Simulation summary

HSE run on Mg₅Sc₃ [Cmmm], substitutional tantalum impurity at the scandium site (14-fold site), site fraction 1/12 finished: ΔE_sub = 1.73 eV